When K₂TiMoO₆ (#99) is calculated with DFT-r2SCAN, the calculated Eg is 1.39 eV.

When Tc₄O₁₁F₆ (#2) is calculated with DFT-HSE06, the calculated Eg is 3.13 eV.

We ran DFT-HSE06 on LiBeF3 (R-3) and found that its calculated Eg is 9.79 eV.

When g-C3N4 (P-6m2) (start: r²SCAN) is calculated with GW (G₀W₀@r2SCAN), the calculated Eg is 3.56 eV.

We ran DFT-PBEsol on Ca₃Y₅As₄ (#166) and found that its calculated Eg is 0.00 eV.

When LiMnSe₂ (#123) is calculated with DFT-r2SCAN, the calculated Eg is 0.00 eV.

We ran DD-r2SCANH with spin-orbit coupling on lead hydroxide (#15) and found that its calculated Eg is 4.62 eV.

When CsLaO₂ (#194) is calculated with DD-RSH-CAM with spin-orbit coupling, the calculated Eg is 5.50 eV.